Computed values

With r²SCAN+rVV10, we obtain for the reaction C6H15O3Si* + H2 → Si(nPr)(OMe)3 + H* at a full inhibitor layer of trimethoxy(propyl)silane (bound by Si(nPr)(OMe)3 → SiC6H15O3* + ½ H2; 1.9 per nm²) on clean (0001) surface of ruthenium (1.57 nm² cell) (remark: this method missed its lab check on layers' densities and losses; the reference surface relaxed to a lower form) a reaction energy with the products still adsorbed, referenced to the separated reactants of -0.76 eV, an overall reaction energy, separated reactants to separated products of 0.50 eV and a by-product desorption energy of 1.27 eV.
With r²SCAN+rVV10//rev-vdW-DF2, we obtain for the elementary step NH₃* → NH₂* + H* on NH-covered Mo(110) with 12.5 preadsorbed NH per nm² (1.12 nm² cell) (remark: not checked against measurements) a reaction energy for separately adsorbed reactants and products of -0.50 eV.